Calculated properties

interstitial H near the interface of SiO2 on the polar faces of 4H-SiC (model 3), 5.0 Å into the 4H-SiC from interface 1, the Si face, (0001), of 4H-SiC against SiO2, bonded to 1 C + 1 Si at charge +1, bonded to 4 Si at charge -1 by TASK (remark: one site in one model; its depth differs with its charge; the same calculation in HSE06 missed its lab check) => transition level above valence band of 4H-SiC (+1/-1) 1.56 eV